tetragonal Y₂ScGaN₄ [I4̄m2, No. 119] was studied in PET-MAD-S 1.6 (machine-learned potential) (remark: without LO-TO splitting), where its highest phonon wavenumber at q = 0 (without LO–TO splitting) equals 555 cm⁻¹.
tetragonal Co₂Ni₂GeSi [P4mm, No. 99] was studied in r²SCAN (remark: doubtful; without LO-TO splitting), where its highest phonon wavenumber at q = 0 (without LO–TO splitting) equals 440 cm⁻¹.
tetragonal FePt₄Mn₄ [I4/mmm, No. 139] was studied in PET-OMat-S (machine-learned potential) (remark: without LO-TO splitting), where its highest phonon wavenumber at q = 0 (without LO–TO splitting) equals 262 cm⁻¹.
tetragonal Mg₂CdHgTe₄ [I4̄, No. 82] was studied in PET-OMat-S (machine-learned potential) (remark: without LO-TO splitting), where its highest phonon wavenumber at q = 0 (without LO–TO splitting) equals 245 cm⁻¹.